First-principles data

amorphous InGaZnO4 of low density (4.75 g/cm³), O atom (bonded to 3 In and 1 Ga at 1.92 to 2.41 Å), defect-free, quenched sample 5; LAK on r²SCAN geometries (remark: such values missed their lab check; a learned potential made the glass); quadrupole coupling C_Q of ¹⁷O -2.76 MHz
α-cristobalite SiO2(101) with 4.9 Si-H per nm², reaction Si-H* + MoOCl4 → Si-Cl* + MoHOCl3, 1.63 nm² cell; HSE06-D3(BJ)//r²SCAN+rVV10 (remark: r2SCAN+rVV10 missed its lab check on barriers); activation barrier (from the adsorbed state) 1.13 eV; transition-state energy (relative to the separated reactants) 0.44 eV
clean (-111)-oriented monoclinic HfO2 surface, N atom (bonded to H and 2 Si, and to Hf of the surface) of intact adsorbed SiMe3(NHSiMe3), surface concentration Γ = 0.76 nm⁻²; r²SCAN+rVV10 (remark: at best metastable, as a reacted form is lower); bond length N-H 1.03 Å; shortest bond length N-Si 1.79 Å; longest bond length N-Si 1.80 Å; bond length N-Hf (to the surface) 2.51 Å; height above the adsorbate-free surface's top heavy atom 1.4 Å
Ti at the (11-21)[1-100] symmetric tilt grain boundary in hcp Ru, one solute atom per 0.84 nm²; RPBE (remark: only its sign in r2SCAN was checked against measurements); Rice-Wang change in the work of separation per solute atom (negative if embrittling) (solute left where the cleavage finds it) -0.14 eV